Computed values

Task: estimate the DFT-HSE06 result for triclinic BaVSnF₆ (space group P1, No. 1).
Answer: theoretical max. energy gap near E_F 2.552 eV, theoretical E_LUMO − E_HOMO 2.552 eV and largest atomic spin magnetic moment 2.671 μB

Task: estimate the BEEF-vdW result for rhombohedral BaMoF₆(112̄0) surface (space group R3̄m, No. 166) (film thickness 11.2 Å) (remark: doubtful).
Answer: electron work function 5.4 eV

Task: estimate the DFT-PBEsol result for a neutral vacant fluorine site (site 1 of 2) in tetragonal AgCu₂BiF₈ (space group I4̄, No. 82) (24-atom supercell, referenced to the pure elements).
Answer: E_form 2.2 eV

Q: What does PBEsol+DMFT give for trirutile NiTa₂O₆?
A: The highest long-lived on-site d-electron moment in the paramagnetic (PM) phase is 1.865 μB and the maximum short-time (τ = 0) d-shell moment is 1.905 μB.

Q: What does DFT-PBEsol give for a neutral Si vacancy (site 2 of 6) in SnSi6 (space group C2/m) (42-atom cell, Sn-rich) (remark: doubtful)?
A: The E_form is 2.7 eV.

Task: estimate the DFT-HSE06 result for an aluminum-on-gallium substitution in tetragonal YAu₂Ga₂ (space group I4/mmm, No. 139) (substitution level 1/10) (remark: doubtful: it includes the strain energy of another functional's geometry).
Answer: energy of substitution -0.3 eV

Task: estimate the DFT-r2SCAN result for tetragonal Sn₃GeSe₄ (space group P4/mmm, No. 123).
Answer: cell parameter a 4.198 Å, unit-cell parameter c 11.81 Å, density ρ 5.941 g cm⁻³, mean distance to the closest neighbouring atom 2.892 Å and average distance between Se and its 6 nearest neighbours 2.963 Å

Q: What does DFT-HSE06 give for a (110) film of LiNi2Si (about 10 Å thick, with Cu for the outermost Li)?
A: The electron work function is 5.0 eV.